DFT results

compound; symmetry; case; functional; surface formation energy [J/m2]
Y2IrO6(011) slab; P2_1/c; O-terminated, with Y, O and O beneath; r²SCAN; 0.83
manganese bismuth telluride(0001) slab; R-3m; Te-terminated, with Bi beneath; r2SCAN+rVV10; 0.15
C3H5LiO4(10-2) slab; P2_1/c; terminated by half a layer of H, with LiO beneath; r2SCAN+rVV10; 0.23
calcite-type manganese carbonate(10-14) slab; -; O-terminated, with MnCO beneath; r2SCAN+U; 0.51
ScMnRh2(001) slab; P4/mmm; terminated by half a layer of Rh, with ScMn beneath; r²SCAN; 2.11
Sr3In2O6; I4/mmm; (001) surface, ending in O over Sr; r²SCAN; 0.91
Lu2O2(O2); C2/m; (001)-oriented surface, O-terminated, with Lu beneath; r²SCAN; 1.19
LiHSeO3; P212121; (001) surface, ending in O over Li; r²SCAN; 0.36
tellurite (tellurium dioxide); -; (001)-oriented surface, terminated by half a layer of Te, with half a layer of O, half a layer of O, half a layer of Te and Te beneath; r2SCAN+rVV10; 0.36
Sr2Mn(PO4)(P2O7); P21/c; (010) surface, ending in Sr (out of SrMnPO3) over O, O (out of PO3), O, PO2 (out of PO3), MnPO (out of SrMnPO) and 2 O; r2SCAN+U; 0.66
Ba2SnSbSe5(100) slab; Cmc2_1; terminated by half a layer of Ba2SnSbSe5, with Ba2SnSbSe5 beneath; r2SCAN+rVV10; 0.51
ordered Bi2Te2.5Se0.5(201) slab; C2/m; terminated by half a layer of Se, with Te beneath; r2SCAN+rVV10; 0.24
NbP2S8; P-4n2; (001) surface, ending in 2 S over P; r²SCAN; 0.11
NdPdSn(101) slab; Pnma; Nd-terminated, with NdPdSn beneath; r²SCAN; 0.93
LiSr2ReN4; P21/m; (10-2) surface, ending in SrN (out of Sr2N) over Sr (out of Sr2N) and N; r²SCAN; 0.72
Bi2Mg4O9(10-10) slab; P-3c1; O-terminated, with Mg2O, O, O and Bi2O beneath; r²SCAN; 1.36